Q: What does SevenNet-0 (machine-learned potential) give for the iridium tungsten oxide IrWO₄ (space group I4₁md)?
A: The volume is 11.6 Å³/atom.